crystal, space group, system, method, result
YPS, Pnma, -, r²SCAN, cell length a 5.376 Å; b-axis lattice constant 5.335 Å; c lattice constant 16.75 Å
Zr₂C, P-3m1, "Ti on the Zr site (TiZr), 12.5% Ti doping", r²SCAN, "cell length a 3.299 Å; c lattice constant 5.405 Å; ⟨dNN⟩ (dopant site, 3-fold coordination) 2.165 Å; change in cell volume per atom -2.817 %"
IrRh₂, I4₁/amd, -, r²SCAN, cell length a 3.815 Å; c lattice constant 22.87 Å; density 15.89 g/cm³; average nearest-neighbour interatomic distance 2.683 Å; shortest interatomic distance 2.676 Å
LaPtGeSi, P21/m, -, r²SCAN, cell length a 4.357 Å; b-axis lattice constant 4.339 Å; c lattice constant 8.883 Å; density 8.866 g/cm³; average nearest-neighbour interatomic distance 2.668 Å; conventional-cell β 104.2 deg